Computed values

P substituting for Al at the Σ3 (111)[1-10] symmetric tilt grain boundary in CsCl-type NiAl, 1.76 solute atoms per nm² / RPBE (remark: not checked against measurements) / most-stable-site segregation energy, bulk NiAl same-site reference, negative when bound -0.54 eV